{"compound": "Zr6N5", "space_group": "C2/m", "system": "F substituting for N (site 1 of 3), 1 in 15", "method": "SevenNet-0 (machine-learned potential)", "substitution energy [eV]": 0.09}
{"compound": "CoRhF₆", "space_group": "R3̄", "method": "r2SCAN", "remark": "doubtful: the run may have ended in a false, metastable or unconverged electronic or spin state", "density of states within about 0.2 eV of the Fermi level [states/eV per atom]": 0.607, "spin polarisation near the Fermi level [%]": -97.97}
{"compound": "Sc₆Te₃SeS₂", "space_group": "C2/m", "system": "(010) surface, 11.6 Å slab", "method": "r2SCAN", "calculated band gap [eV]": 0.00}
{"compound": "InBiS2", "space_group": "P21/m", "method": "r²SCAN+SOC", "remark": "doubtful: it includes the strain energy of another functional's geometry", "formation energy [eV/atom]": -0.54}
{"compound": "Sc2ZnAl3", "space_group": "P63/mmc", "method": "r2SCAN", "lattice constant a [Å]": 5.345, "lattice constant c [Å]": 8.528, "density [g/cm³]": 3.718, "mean distance to the nearest neighbour [Å]": 2.779, "shortest distance between two atoms [Å]": 2.616}
{"compound": "La2RuSi", "space_group": "R3m", "system": "(11-20) surface, 4.2 Å film", "method": "optB88-vdW", "remark": "doubtful: it includes the strain energy of another functional's geometry", "surface energy [J/m2]": 1.03}
{"compound": "Ca3AuIn3Ge2", "space_group": "P-62m", "system": "(10-10) surface, 19.0 Å film", "method": "PBEsol", "density of states within about 0.2 eV of the Fermi level [states/eV per atom]": 0.310}
{"compound": "Ba₃LaTa₂O₉", "space_group": "P3̄m1", "system": "Sb dopant on a Ta site, substituted fraction x = 1/6", "method": "PBEsol", "remark": "doubtful: the average over energy may be far from the value at the Fermi level itself, and can even change the other way", "density of states within about 0.4 eV of the Fermi level [states/eV per atom]": 0.153}
{"compound": "SrLaGaO4", "space_group": "I4mm", "system": "(100) surface, 3.8 Å film", "method": "r²SCAN+D3(BJ)-ATM", "calculated smallest direct gap [eV]": 3.512}
{"compound": "Sr₅N₂S₂", "space_group": "C2/m", "system": "(010) surface, 4.9 Å slab", "method": "LDA", "electron affinity [eV]": 1.73}
{"compound": "Sr3AuSn3", "space_group": "P-1", "method": "r2SCAN", "density of states within about 0.4 eV of the Fermi level [states/eV per atom]": 0.283}
{"compound": "LaMoO₄", "space_group": "C2/c", "method": "PBEsol", "formation energy [eV/atom]": -2.69}